Simulation summary

Crystal; System; Method; Remark; Result
clean Ir(111) surface; "Cl atom (in Cl3Ge; bonded to Ge, and to Ir of the surface; one of 2 alike) of reacted GeCl4 (split into Cl3Ge (on Ir) and Cl (on Ir)), adsorption density 0.98 nm⁻²"; r2SCAN+rVV10; other products may be lower; "bond length Cl-Ge 2.29 Å; bond length Cl-Ir (to the surface) 2.53 Å; height above the adsorbate-free surface's top heavy atom 2.6 Å"
Ge(100)-p(2×2) (clean, buckled dimers); Cl atom (bonded to Ge of the surface) of the adsorbed product of the step HfCl4 → HfCl3* + Cl*, adsorption density 0.78 nm⁻²; r2SCAN+rVV10; the product may have lower forms; "bond length Cl-Ge (to the surface) 2.20 Å; height above the adsorbate-free surface's top heavy atom 1.5 Å"